Calculated properties

Fe$_6$Co$_6$NiPt [Amm2]; DFT (PBEsol) (remark: doubtful: the cell and its end members may not have kept one structure); ΔE$_{mix}$ vs. I4mm Fe$_3$Co$_3$Ni and I4mm Fe$_3$Co$_3$Pt: -5.463 meV per atom